DFT results

Crystal & System & Method & Remark & Hydrogen insertion energy referenced to H2 at 0 K, uncorrected [eV] & Number of electrons accepted from the defect by the atoms of the bottom electrode itself, from Bader charge analysis & ΔNe (Bader, defect to top electrode's own atoms) & Bader charge of the added H [e] & Depth of the added H past the electrode's first metal plane [Å] \\
\hline
wurtzite-phase Al0.67Sc0.33N (0001) layer between two grounded Ti-terminated TiN (111) contacts & 8 cation planes thick, ordered alloy with zigzag chains of the rarer cation, rock-salt TiN strained to fit the film, abrupt single-domain model, polarized from bottom to top, with one added H atom in the bottom electrode, one per 55 Å², neutral cell & r²SCAN+rVV10 & not checked against measurements; the electrode is strained by up to 5.6% & 2.57 & -0.19 & -0.12 & -0.34 & 2.85 \\